NaPdF₃ (space group Cmcm) / DFT-PBE / magnetic moment 0.00 μB/atom
CsMnCl₃ (space group R3̄m) / DFT-PBE / magnetic moment 0.00 μB/atom